Computed values

With PET-MAD-S 1.6+D3(BJ) (machine-learned potential), we obtain for YInN₂ in P3m1 a formation energy of -1.06 eV/atom.
Calculations on W₂MoGe₃Si₃ in I4mm with revTPSS yield a formation energy of -0.36 eV/atom.
Calculations on Zr3Se4Te2 in P-3m1 with DFT-PBE (remark: doubtful: it includes the strain energy of another functional's geometry) yield a formation energy of -1.20 eV/atom.
With PBE+U, we obtain for CsRb2V3O6 in P1 a formation energy of -2.12 eV/atom.
Calculations on Co₂InCu in Cm with BLYP (remark: doubtful: it includes the strain energy of another functional's geometry) yield a formation energy of 0.33 eV/atom.
As measured, SiO2 (P42/mnm) has a formation enthalpy of -874.4 kJ/mol (stishovite, 298 K). Calculations on stishovite (silicon dioxide) in P4₂/mnm with vdW-DF2 (remark: doubtful: it includes the strain energy of another functional's geometry) yield a formation energy of -2.55 eV/atom.
Calculations on Al3As2Sb in C222 with DFT-PBE yield a formation energy of -0.35 eV/atom.
Calculations on ordered Ga₀.₅Al₁.₅PN₃ in P3m1 with PET-MAD-S 1.6 (machine-learned potential) yield a formation energy of -0.53 eV/atom.